Q: What does PBEsol give for a neutral C interstitial in SnGe2C [P-6m2] (32-atom cell, from the pure elements)?
A: The ΔEf is 3.38 eV.

Q: What does r2SCAN give for a neutral Al antisite on the Cu site (site 2 of 3) in Ti₅Cu₃Al₂ [P3m1] (pure-element reservoirs, 40-atom supercell)?
A: The ΔEf is -0.72 eV.

Task: estimate the LDA result for a neutral Li interstitial in Ge2STe [Cc] (32-atom cell, from the pure elements) (remark: doubtful: it includes the strain energy of another functional's geometry).
Answer: ΔEf -0.42 eV

Q: What does r2SCAN+D3(BJ)-ATM give for a neutral native Sn interstitial in ZnIn₂SnO₆ [R3] (pure-element reservoirs, 40-atom supercell)?
A: The ΔEf is 6.31 eV.

Q: What does PBEsol give for a neutral La antisite on the Ca site in CaMgLa₂ [P4mm] (pure-element reservoirs, 32-atom supercell)?
A: The ΔEf is -0.03 eV.

Q: What does PBEsol give for a neutral Al-site vacancy (site 5 of 6) in GaAl₆N₃P₄ [R3m] (pure-element reservoirs, 42-atom supercell)?
A: The ΔEf is 2.61 eV.

Q: What does r2SCAN give for a neutral Pd antisite on the Ni site (6-fold site) in PdNi₅Se₈ [I4̄m2] (pure-element reservoirs, 28-atom supercell)?
A: The ΔEf is 0.19 eV.

Task: estimate the r2SCAN result for a neutral Sc antisite on the Zr site in ScZrSi [P4/nmm] (pure-element reservoirs, 24-atom supercell).
Answer: ΔEf 0.02 eV

Q: What does r2SCAN give for a neutral Te antisite on the Sb site in a sheet of MnSbTe (pure-element reservoirs, 36-atom supercell)?
A: The ΔEf is -0.89 eV.

Task: estimate the LDA result for a neutral Mg-site vacancy in MgScPdNi [F4̄3m] (pure-element reservoirs, 32-atom supercell) (remark: doubtful: it includes the strain energy of another functional's geometry).
Answer: ΔEf 2.70 eV

Task: estimate the LDA result for a neutral Ga-on-Mg antisite (next to 12 Mg) in Mg14GaSn [P-6m2] (32-atom cell, from the pure elements) (remark: doubtful: it includes the strain energy of another functional's geometry).
Answer: ΔEf -0.30 eV

Q: What does PET-OMat-S (machine-learned potential) give for a neutral Te-site vacancy in MnTe₂ [Cmcm] (tellurium-rich, 24 atoms/cell) (remark: doubtful: it includes the strain energy of another functional's geometry)?
A: The ΔEf is 0.39 eV.

Task: estimate the SevenNet-0 (machine-learned potential) result for neutral interstitial N in Hf₂V₃Co [R3̄m] (pure-element reservoirs, 24-atom supercell).
Answer: ΔEf -2.23 eV

Task: estimate the r2SCAN+rVV10 result for a neutral O-site vacancy (site 4 of 4) in MgCdZn₆O₈ [P3m1] (pure-element reservoirs, 32-atom supercell) (remark: doubtful: it includes the strain energy of another functional's geometry).
Answer: ΔEf 3.78 eV

Q: What does r2SCAN+D3(BJ) give for a neutral S antisite on the W site in NbWMoS₆ [P3m1] (pure-element reservoirs, 36-atom supercell)?
A: The ΔEf is 6.45 eV.

Q: What does r2SCAN give for a neutral Cs-on-Rb antisite in CsRbAuP [Ama2] (32-atom cell, from the pure elements)?
A: The ΔEf is -0.04 eV.

Q: What does PBEsol give for neutral interstitial H in Ba₂Sr₃Ga₅Sn [P6̄m2] (pure-element reservoirs, 33-atom supercell)?
A: The ΔEf is -0.05 eV.

Q: What does r2SCAN give for neutral interstitial H in Y₁₀Sn₃As₃ [P6̄2m] (pure-element reservoirs, 32-atom supercell)?
A: The ΔEf is -0.69 eV.

Q: What does r2SCAN give for a neutral Ag-site vacancy (next to 4 Ag and 4 Zn) in La₃Ag₃Zn₈ [C2/m] (pure-element reservoirs, 28-atom supercell)?
A: The ΔEf is 1.47 eV.

Task: estimate the r2SCAN result for a neutral Mg-site vacancy (next to 10 Mg and 2 Si) in Mg₁₄ZnSi [P6̄m2] (pure-element reservoirs, 32-atom supercell).
Answer: ΔEf 0.69 eV

Q: What does PBEsol give for a neutral Sc antisite on the Sn site in ScRuPtSn [I4̄m2] (pure-element reservoirs, 32-atom supercell)?
A: The ΔEf is -0.56 eV.

Q: What does PET-OMat-S (machine-learned potential) give for a neutral O interstitial in B-Ta2O5 [C2/c] (28-atom cell, Ta-rich)?
A: The ΔEf is 5.82 eV.

Task: estimate the r2SCAN+rVV10 result for a neutral Al-site vacancy in Sc₃CoAl₃Sn₂ [P31m] (pure-element reservoirs, 27-atom supercell).
Answer: ΔEf 2.06 eV

Task: estimate the rev-vdW-DF2 result for a neutral Cu vacancy in Pd3AgCu2 [P4/mmm] (24-atom cell, from the pure elements) (remark: doubtful: it includes the strain energy of another functional's geometry).
Answer: ΔEf 1.41 eV

Q: What does r2SCAN+rVV10 give for a neutral W vacancy (next to 6 Al, 4 Pt and 2 W) in WPtAl [I-4m2] (24-atom cell, from the pure elements) (remark: doubtful: it includes the strain energy of another functional's geometry)?
A: The ΔEf is 1.34 eV.

Q: What does PBEsol give for a neutral Sn-site vacancy in Ba₃Sn₂BiO₉ [P3̄m1] (pure-element reservoirs, 30-atom supercell) (remark: doubtful: a missing or small moment may come from starting with too little spin, or none)?
A: The ΔEf is 8.79 eV.

Q: What does HSE06 give for a neutral Zn-site vacancy in Ca₂Pt₃Zn [R3̄m] (pure-element reservoirs, 24-atom supercell) (remark: doubtful: it includes the strain energy of another functional's geometry)?
A: The ΔEf is 1.92 eV.

Q: What does PBEsol give for a neutral Te antisite on the Rh site in KRhTe₂ [R3̄m] (pure-element reservoirs, 28-atom supercell)?
A: The ΔEf is 1.93 eV.

Task: estimate the r2SCAN+SOC result for a neutral Mg vacancy in MgLa4Zn [P4/mmm] (24-atom cell, from the pure elements) (remark: doubtful: it includes the strain energy of another functional's geometry).
Answer: ΔEf 1.11 eV

Task: estimate the HSE06 result for a neutral Ba-site vacancy in BaPd₂Ag₄ [I4/mmm] (pure-element reservoirs, 28-atom supercell) (remark: doubtful: it includes the strain energy of another functional's geometry).
Answer: ΔEf 2.14 eV

Task: estimate the OFR2 result for a neutral Ti-site vacancy (site 1 of 3) in Ti₅Pt₅Ge₂Si₃ [Imm2] (pure-element reservoirs, 30-atom supercell) (remark: doubtful: it includes the strain energy of another functional's geometry).
Answer: ΔEf 4.61 eV

Q: What does HSE06 give for a neutral C interstitial in La2MnRh4Ge3 [P-4m2] (30-atom cell, from the pure elements) (remark: not the ground state; doubtful: it includes the strain energy of another functional's geometry)?
A: The ΔEf is 2.43 eV.